Calculated properties

Calculations on a film of tetragonal InBi(001) on tetragonal Ba4As2O(101) with r²SCAN+rVV10 with HSE06 band edges (remark: this method failed a lab check: a barrier's change between two metals on one substrate) yield a Schottky barrier to the conduction band of 0.55 eV and a Schottky barrier to the valence band of 0.58 eV.

With r²SCAN with HSE06 band edges, we obtain for the NiSi2–6H-SiC(000-1) interface (remark: this method failed its lab check) a Schottky barrier to the conduction band of 1.08 eV and a Schottky barrier to the valence band of 1.83 eV. In experiments on NiSi2 on SiC (6H), the Schottky barrier for electrons is 0.4 eV (300 K, n-type, I-V).

Calculations on a film of hexagonal CrSb(0001) on cubic ZrO2(111) with r²SCAN+rVV10 with HSE06 band edges (remark: this method failed a lab check: a barrier's change between two metals on one substrate) yield a Schottky barrier to the conduction band of 0.49 eV and a Schottky barrier to the valence band of 4.50 eV.

With hybrid DFT (HSE06), we obtain for zirconium substitution for nickel at the NiSi(001)/Si(001) interface (at a coverage of 1.12 × 10¹⁴ atoms cm⁻²) (remark: another sort of site lies lower; an idealized interface; the same calculation in r2SCAN failed its lab check) an electron barrier height of 0.78 eV and a p-type SBH of 0.37 eV.

With r²SCAN with HSE06 band edges, we obtain for the HfGe–Cd2SeTe(110) interface (remark: this method failed its lab check) a Schottky barrier to the conduction band of -0.24 eV and a Schottky barrier to the valence band of 1.34 eV.

Calculations on P213 PdGa(111) on P-3m1 PtS2(0001) with r²SCAN+rVV10 with HSE06 band edges (remark: this method failed a lab check: a barrier's change between two metals on one substrate) yield a Schottky barrier to the conduction band of 0.46 eV and a Schottky barrier to the valence band of 0.74 eV.

With r²SCAN with HSE06 band edges, we obtain for the ZrPt3–Si(100) interface (remark: this method failed its lab check) a Schottky barrier to the conduction band of 0.56 eV and a Schottky barrier to the valence band of 0.56 eV.

With r²SCAN with HSE06 band edges, we obtain for the Rh2Sb–3C-SiC(110) interface (remark: this method failed its lab check) a Schottky barrier to the conduction band of 1.01 eV and a Schottky barrier to the valence band of 1.21 eV.

With r²SCAN with HSE06 band edges, we obtain for the PdGa–Si(110) interface (remark: this method failed its lab check) a Schottky barrier to the conduction band of 0.62 eV and a Schottky barrier to the valence band of 0.50 eV.

With DFT (r2SCAN), we obtain for lanthanum substitution for cobalt at the CoSi2(110)/Si(110) interface (at a coverage of 1.59 × 10¹⁴ atoms cm⁻²) (remark: another sort of site lies lower; a lone dopant may differ; an idealized interface; this method failed its lab check) an electron barrier height of 0.26 eV and a p-type SBH of 0.52 eV.

Calculations on I41/amd WB(001) on P21/c La2SiO5(010) with r²SCAN+rVV10 with HSE06 band edges (remark: this method failed a lab check: a barrier's change between two metals on one substrate) yield a Schottky barrier to the conduction band of 2.80 eV and a Schottky barrier to the valence band of 3.44 eV.

With r²SCAN+rVV10 with HSE06 band edges, we obtain for the Re(0001)/ZrO2-terminated BaZrO3(001) interface a Schottky barrier to the conduction band of 1.54 eV.

With DFT (r2SCAN), we obtain for As_Si substitutional impurity at the TiN(111)∥Si(111) interface (at a coverage of 1.95 × 10¹⁴ atoms cm⁻²) (remark: a lone dopant may differ; an idealized interface; this method failed its lab check) an electron barrier height of 0.45 eV and a p-type SBH of 0.33 eV.

Calculations on R3m NiS(02-21) on P63/m LaBr3(11-20) with r²SCAN+rVV10 with HSE06 band edges (remark: this method failed a lab check: a barrier's change between two metals on one substrate) yield a Schottky barrier to the conduction band of 1.73 eV and a Schottky barrier to the valence band of 2.67 eV.

Calculations on the W(100)/1L WSe2 junction with r²SCAN+rVV10 with HSE06 band edges (remark: this method failed a lab check: a barrier's change between two contacts, against spectra) yield a Schottky barrier to the conduction band of 0.691 eV and a Schottky barrier to the valence band of 1.058 eV.

With r²SCAN+rVV10 with HSE06 band edges, we obtain for the Cr(110)/La2SiO5(−101) interface a Schottky barrier to the conduction band of 2.05 eV.

Calculations on P63/mmc Zr(0001) on Pm-3m SrTiO3(100) with r²SCAN+rVV10 with HSE06 band edges (remark: this method failed a lab check: a barrier's change between two metals on one substrate) yield a Schottky barrier to the conduction band of 0.06 eV and a Schottky barrier to the valence band of 3.28 eV.

With r²SCAN+rVV10 with HSE06 band edges, we obtain for I41/amd YSi2(001) on Cmcm AgCuS(010) (remark: this method failed a lab check: a barrier's change between two metals on one substrate) a Schottky barrier to the conduction band of 0.50 eV and a Schottky barrier to the valence band of 0.63 eV.

With r²SCAN+rVV10 with HSE06 band edges, we obtain for the Pt(111)/HfSiO4(101) interface a Schottky barrier to the conduction band of 4.85 eV.

Calculations on Fm-3m HoAs(100) on Cmce P(010) with r²SCAN+rVV10 with HSE06 band edges (remark: this method failed a lab check: a barrier's change between two metals on one substrate; 4f levels left out) yield a Schottky barrier to the conduction band of 0.10 eV and a Schottky barrier to the valence band of 0.29 eV.

With r²SCAN with HSE06 band edges, we obtain for the NiB–ZnO(10-10) interface (remark: this method failed its lab check) a Schottky barrier to the conduction band of -0.10 eV and a Schottky barrier to the valence band of 2.60 eV.

Calculations on the Tl(0001)/Sr-terminated SrHfO3(010) interface with r²SCAN+rVV10 with HSE06 band edges yield a Schottky barrier to the conduction band of 2.73 eV.

With r²SCAN+rVV10 with HSE06 band edges, we obtain for a film of orthorhombic FeAl6(001) on cubic BaSnO3(110) (remark: this method failed a lab check: a barrier's change between two metals on one substrate) a Schottky barrier to the conduction band of -0.79 eV and a Schottky barrier to the valence band of 3.37 eV.

Calculations on the ScRh–InAs(100) interface with r²SCAN with HSE06 band edges (remark: this method failed its lab check) yield a Schottky barrier to the conduction band of -0.58 eV and a Schottky barrier to the valence band of 0.83 eV.